The (110) surface of M-yttrium tantalate (space group C2/c) (14.2 Å thin film) was studied in OFR2 (remark: doubtful: it includes the strain energy of another functional's geometry), where its surface energy equals 1.23 J/m².

Within r²SCAN-L, the (100) surface of tetragonal Cd1 Mg2 Se5 Zn2 (space group I-4m2) (4.1 Å thin film) (remark: doubtful: it includes the strain energy of another functional's geometry) is found to have a surface energy of 0.36 J/m².

The (11-20) surface of trigonal Ag2 Ba1 Ca1 Zn2 (space group P-3m1) (4.7 Å thin film) was studied in r²SCAN+SOC, where its surface energy equals 0.76 J/m².

The (101) surface of tetragonal Ga3 Ir2 Pd1 (space group P4/mmm) (14.0 Å thin film) was studied in r²SCAN+SOC (remark: doubtful: it includes the strain energy of another functional's geometry), where its surface energy equals 1.74 J/m².

Within hybrid DFT (HSE06), the (101) surface of Ti2VGe2 (space group P4/mbm) (6.2 Å film) (remark: doubtful: it includes the strain energy of another functional's geometry) is found to have a surface energy of 2.26 J/m².

Within optB88-vdW, the (11-20) surface of rhombohedral Co1 Pt3 (space group R-3m) (5.4 Å thin film) (remark: doubtful: it includes the strain energy of another functional's geometry) is found to have a surface energy of 2.31 J/m².

Within hybrid DFT (HSE06), the (110) surface of IrRhNi2Al4 (space group P4/mmm) (8.3 Å film) (remark: doubtful: it includes the strain energy of another functional's geometry) is found to have a surface energy of 1.84 J/m².

Within DFT-PBEsol, the (100) surface of tetragonal Ba1 P4 Pd2 (space group I4/mmm) (13.6 Å thin film) is found to have a surface energy of 0.66 J/m².

Within DFT-PBEsol, the (110) surface of tetragonal Bi1 Mn1 O4 (space group I41/amd) (7.7 Å thin film) is found to have a surface energy of 0.47 J/m².

Within DFT (r2SCAN), the (110) surface of cubic Co2 Cr1 Ge1 (space group Fm-3m) (6.0 Å thin film) (remark: doubtful: it includes the strain energy of another functional's geometry) is found to have a surface energy of 2.29 J/m².

The (001) surface of TmVO4 (space group I41/a) (5.5 Å film) was studied in PET-OMat-S (machine-learned potential), where its surface energy equals 0.62 J/m².

The (10-10) surface of Sc4RuCu2Ga (space group R-3m) (6.6 Å film) was studied in BEEF-vdW (remark: doubtful: it includes the strain energy of another functional's geometry), where its surface energy equals 1.58 J/m².

The (100) surface of TaNb7 (space group I4/mmm) (11.6 Å film) was studied in DFT (r2SCAN), where its surface energy equals 2.27 J/m².

Within DFT-PBEsol, the (110) surface of cubic Al1 Mn1 Pt1 Ti1 (space group F-43m) (8.5 Å thin film) is found to have a surface energy of 2.28 J/m².

The (010) surface of AgInSe2 (space group Pna21) (8.5 Å film) was studied in PBEsol+D3 (remark: doubtful: it includes the strain energy of another functional's geometry), where its surface energy equals 0.51 J/m².

The (010) surface of orthorhombic Ge1 Ni3 Pd2 Si3 (space group Amm2) (5.4 Å thin film) was studied in HSEsol (remark: doubtful: it includes the strain energy of another functional's geometry), where its surface energy equals 2.00 J/m².

Within DFT (r2SCAN), the (110) surface of CsCl-type TiRu (8.6 Å thin film) is found to have a surface energy of 2.80 J/m².

The (11-20) surface of hexagonal C2 In1 Sn1 Ti4 (space group P-6m2) (4.7 Å thin film) was studied in hybrid DFT (HSE06) (remark: doubtful: it includes the strain energy of another functional's geometry), where its surface energy equals 2.26 J/m².

The (10-11) surface of AlB2-type scandium diboride (12.8 Å thin film) was studied in vdW-DF3-opt2 (remark: doubtful: it includes the strain energy of another functional's geometry), where its surface energy equals 2.66 J/m².

Within DFT (r2SCAN), the (11-20) surface of rhombohedral Ag2 Ba1 In4 Rh1 (space group R-3m) (6.9 Å thin film) is found to have a surface energy of 0.70 J/m².

The (001) surface of monoclinic Au2 Cu2 Pd1 Zn2 (space group C2/m) (6.3 Å thin film) was studied in hybrid DFT (HSE06) (remark: doubtful: it includes the strain energy of another functional's geometry), where its surface energy equals 1.29 J/m².

Within PET-OMat-S (machine-learned potential), the (101) surface of YMn2Ga4 (space group I4/mmm) (8.0 Å film) is found to have a surface energy of 1.03 J/m².

Within PBEsol+D3, the (010) surface of orthorhombic SiC (silicon carbide) (space group Amm2) (9.4 Å thin film) (remark: doubtful: it includes the strain energy of another functional's geometry) is found to have a surface energy of 2.73 J/m². Measurements on SiC (hexagonal, P63mc) find a mean surface energy of 3 J/m².

The (10-11) surface of trigonal lithium hexafluorozirconate (6.3 Å thin film) was studied in DFT-PBEsol, where its surface energy equals 0.32 J/m².

The (100) surface of tetragonal Al2 Au1 La1 Pt1 (space group P4/nmm) (8.7 Å thin film) was studied in PET-OMAD-S (machine-learned potential), where its surface energy equals 1.13 J/m².

Within PET-OMat-S (machine-learned potential), the (001) surface of monoclinic Au6 Hf2 Ru1 (space group C2/m) (12.4 Å thin film) is found to have a surface energy of 1.34 J/m².

Within DFT-PBEsol, the (110) surface of CsCl-type RhZn (14.7 Å thin film) is found to have a surface energy of 2.00 J/m².

Within hybrid DFT (HSE06), the (11-20) surface of rhombohedral Be1 Cd3 S2 Te2 (space group R3m) (4.2 Å thin film) is found to have a surface energy of 0.20 J/m².

The (001) surface of tetragonal CdSe (cadmium selenide) (space group P42/mnm) (8.6 Å thin film) was studied in DFT (LDA) (remark: doubtful: it includes the strain energy of another functional's geometry), where its surface energy equals 0.46 J/m².

The (110) surface of monoclinic N2 V1 Zr2 (space group C2/m) (12.3 Å thin film) was studied in DFT (r2SCAN), where its surface energy equals 2.74 J/m².

Within r²SCAN+SOC, the (101) surface of tetragonal Al1 Pd2 Pt1 (space group I4/mcm) (11.1 Å thin film) (remark: doubtful: it includes the strain energy of another functional's geometry) is found to have a surface energy of 1.62 J/m².

The (001) surface of tetragonal Cu1 Ni1 (space group I41/amd) (15.7 Å thin film) was studied in DFT-PBEsol, where its surface energy equals 2.31 J/m².